Q: What does rev-vdW-DF2 give for CH3NHC on the (110) surface of tungsten?
A: The shortest adsorbate-to-substrate C–W bond distance is 2.06 Å, the shortest adsorbate-to-substrate N–W bond distance is 2.30 Å, the maximum C-N bond length within the adsorbate is 1.47 Å, the N–H bond length in the adsorbate is 1.02 Å and the C–H bond length in the adsorbate is 1.10 Å.